amorphous InGaZnO4, Zn atom (bonded to 4 O; 2.53 Å from the defect) at interstitial H (charge +1; as a hydroxyl; nearest metals Zn at 2.5 Å, Zn at 2.5 Å, In at 2.6 Å, Zn at 2.7 Å and Ga at 3.1 Å); HSE06 on r²SCAN geometries (remark: such values missed their lab check; a learned potential made the glass; includes a lasting rearrangement of the glass; the sign means little, as η is near 1); ⁶⁷Zn quadrupole coupling constant (C_Q): -29.8 MHz
a-In–Ga–Zn–O with cation ratio In:Ga:Zn = 2:1:3, Zn atom (bonded to 4 O; 2.44 Å from the defect) at an O vacancy holding one H (charge +1; as H on metal; the missing O was bonded to 2 In and 2 Zn; nearest metals In at 1.9 Å, Zn at 1.9 Å, In at 2.4 Å, Zn at 2.4 Å and Zn at 3.7 Å); r²SCAN (remark: such values missed their lab check; a learned potential made the glass); ⁶⁷Zn quadrupole coupling constant (C_Q): 19.4 MHz; EFG tensor asymmetry: 0.53
a-In–Ga–Zn–O with cation ratio In:Ga:Zn = 1:3:2, Zn atom (bonded to 4 O at 1.92 to 2.16 Å), no defects, quench #5; LAK on r²SCAN geometries (remark: such values missed their lab check; a learned potential made the glass); ⁶⁷Zn quadrupole coupling constant (C_Q): 24.6 MHz
amorphous In-Ga-Zn oxide (In:Ga:Zn = 1:3:6), Zn atom (bonded to 4 O; 2.52 Å from the defect) at an O vacancy holding one H (charge -1; as H on metal; the missing O was bonded to 1 Ga and 3 Zn; nearest metals Ga at 1.7 Å, Zn at 2.0 Å, Zn at 2.7 Å, Zn at 3.1 Å and Zn at 3.2 Å); LAK on r²SCAN geometries (remark: such values missed their lab check; a learned potential made the glass; it may ionize in a larger cell; metals trap two of the electrons, and in HSE06 such forms are almost never as stable as charge +1); ⁶⁷Zn quadrupole coupling constant (C_Q): 22.8 MHz
a-In–Ga–Zn–O with cation ratio In:Ga:Zn = 1:2:1, Zn atom (bonded to 4 O and 1 H; to 5 O without the defect; 1.92 Å from the defect) at an O vacancy holding one H (charge -1; as H on metal; the missing O was bonded to 1 In and 2 Ga; nearest metals In at 1.6 Å, Ga at 1.7 Å, Ga at 2.0 Å, Zn at 3.4 Å and In at 3.8 Å); HSE06 on r²SCAN geometries (remark: such values missed their lab check; a learned potential made the glass; metals trap two of the electrons, and in HSE06 such forms are almost never as stable as charge +1); ⁶⁷Zn quadrupole coupling constant (C_Q): 30.2 MHz
a-In–Ga–Zn–O with cation ratio In:Ga:Zn = 3:1:1, Zn atom (bonded to 4 O; 2.50 Å from the defect) at interstitial H (charge -1; as a hydroxyl; nearest metals Zn at 2.5 Å, Ga at 2.5 Å, Zn at 2.5 Å, In at 2.6 Å and In at 2.8 Å); r²SCAN (remark: such values missed their lab check; a learned potential made the glass; it may ionize in a larger cell; metals trap two of the electrons, and in HSE06 such forms are almost never as stable as charge +1; includes a lasting rearrangement of the glass); ⁶⁷Zn quadrupole coupling constant (C_Q): -26.9 MHz; EFG tensor asymmetry: 0.39
amorphous indium zinc oxide with an atomic In:Zn ratio of 2:1, Zn atom (bonded to 4 O at 1.95 to 2.01 Å), no defects, quench #1; r²SCAN with semicore states (remark: such values missed their lab check; a learned potential made the glass); ⁶⁷Zn quadrupole coupling constant (C_Q): 14.0 MHz
amorphous In-Ga-Zn oxide (In:Ga:Zn = 1:1:4), Zn atom (neighbours O at 1.85, 1.89 and 1.92 Å; nearest metal Zn at 2.77 Å; 2.44 Å from the defect) at an O vacancy (charge +2; the missing O was bonded to 1 In and 3 Zn; nearest metals Zn at 2.4 Å, Zn at 2.4 Å, Zn at 2.4 Å, In at 2.6 Å and Zn at 3.1 Å); LAK on r²SCAN geometries (remark: such values missed their lab check; a learned potential made the glass; includes a lasting rearrangement of the glass); ⁶⁷Zn quadrupole coupling constant (C_Q): 55.7 MHz; EFG tensor asymmetry: 0.35
amorphous indium zinc oxide with an atomic In:Zn ratio of 1:3, Zn atom (bonded to 4 O; 2.54 Å from the defect) at interstitial H (charge +1; as a hydroxyl; nearest metals Zn at 2.4 Å, Zn at 2.4 Å, Zn at 2.5 Å, Zn at 2.9 Å and Zn at 2.9 Å); HSE06 on r²SCAN geometries (remark: such values missed their lab check; a learned potential made the glass); ⁶⁷Zn quadrupole coupling constant (C_Q): 30.1 MHz
a-In–Ga–Zn–O with cation ratio In:Ga:Zn = 1:1:2, Zn atom (bonded to 4 O at 1.93 to 2.04 Å) (the lower in coupling of 2 such), no defects, quench #4; LAK on r²SCAN geometries (remark: such values missed their lab check; a learned potential made the glass); ⁶⁷Zn quadrupole coupling constant (C_Q): -15.0 MHz
amorphous In-Ga-Zn oxide (In:Ga:Zn = 5:1:6), Zn atom (bonded to 4 O; 2.95 Å from the defect) at interstitial H (charge -1; as a hydroxyl; nearest metals Zn at 2.3 Å, Zn at 2.4 Å, Zn at 2.8 Å, Zn at 2.8 Å and In at 2.8 Å); r²SCAN (remark: such values missed their lab check; a learned potential made the glass; it may ionize in a larger cell; metals trap two of the electrons, and in HSE06 such forms are almost never as stable as charge +1; includes a lasting rearrangement of the glass); ⁶⁷Zn quadrupole coupling constant (C_Q): 25.2 MHz; EFG tensor asymmetry: 0.59
amorphous gallium zinc oxide with an atomic Ga:Zn ratio of 1:5, Zn atom (bonded to 4 O; 2.72 Å from the defect) at interstitial H (charge -1; as a hydroxyl; nearest metals Zn at 2.4 Å, Zn at 2.4 Å, Zn at 2.6 Å, Zn at 2.6 Å and Zn at 2.7 Å); LAK on r²SCAN geometries (remark: such values missed their lab check; a learned potential made the glass; metals trap two of the electrons, and in HSE06 such forms are almost never as stable as charge +1; includes a lasting rearrangement of the glass); ⁶⁷Zn quadrupole coupling constant (C_Q): 17.9 MHz
a-In–Ga–Zn–O with cation ratio In:Ga:Zn = 4:2:3, Zn atom (bonded to 5 O at 1.97 to 2.26 Å), no defects, quench #4; r²SCAN with semicore states (remark: such values missed their lab check; a learned potential made the glass); ⁶⁷Zn quadrupole coupling constant (C_Q): 14.0 MHz
amorphous In-Ga-Zn oxide (In:Ga:Zn = 1:4:1), Zn atom (bonded to 4 O; 2.50 Å from the defect) at interstitial H (charge +1; as a hydroxyl; nearest metals Ga at 2.5 Å, Zn at 2.5 Å, In at 3.0 Å, Ga at 3.4 Å and In at 3.4 Å); LAK on r²SCAN geometries (remark: such values missed their lab check; a learned potential made the glass); ⁶⁷Zn quadrupole coupling constant (C_Q): 23.4 MHz
a-In–Ga–Zn–O with cation ratio In:Ga:Zn = 2:1:2, Zn atom (bonded to 4 O and 1 H; to 4 O without the defect; 1.94 Å from the defect) at interstitial H (charge -1; as H on metal; nearest metals Zn at 1.5 Å, Zn at 1.9 Å, Zn at 2.3 Å, In at 2.7 Å and Zn at 3.3 Å); r²SCAN (remark: such values missed their lab check; a learned potential made the glass; usually not the lowest form at this charge; includes a lasting rearrangement of the glass); ⁶⁷Zn quadrupole coupling constant (C_Q): -18.1 MHz; EFG tensor asymmetry: 0.40
a-In–Ga–Zn–O with cation ratio In:Ga:Zn = 10:1:1, Zn atom (neighbours O at 1.87, 1.91, 1.96 and 2.12 Å; nearest metal In at 3.01 Å; 2.76 Å from the defect) at interstitial H (charge +1; as a hydroxyl; nearest metals In at 2.5 Å, In at 2.6 Å, Zn at 2.8 Å, In at 3.1 Å and Ga at 3.3 Å); LAK on r²SCAN geometries (remark: such values missed their lab check; a learned potential made the glass; the sign means little, as η is near 1); ⁶⁷Zn quadrupole coupling constant (C_Q): 25.7 MHz; EFG tensor asymmetry: 0.92
amorphous gallium zinc oxide with an atomic Ga:Zn ratio of 1:1, Zn atom (bonded to 4 O; 3.23 Å from the defect) at an O vacancy holding one H (charge -1; as H on metal; the missing O was bonded to 2 Ga and 1 Zn; nearest metals Ga at 1.9 Å, Zn at 1.9 Å, Ga at 2.4 Å, Zn at 3.2 Å and Ga at 3.3 Å); LAK on r²SCAN geometries (remark: such values missed their lab check; a learned potential made the glass; metals trap two of the electrons, and in HSE06 such forms are almost never as stable as charge +1); ⁶⁷Zn quadrupole coupling constant (C_Q): 27.9 MHz
a-In–Ga–Zn–O with cation ratio In:Ga:Zn = 2:2:1, Zn atom (bonded to 4 O at 1.92 to 2.02 Å), no defects, quench #8; HSE06 on r²SCAN geometries (remark: such values missed their lab check; a learned potential made the glass); ⁶⁷Zn quadrupole coupling constant (C_Q): 15.7 MHz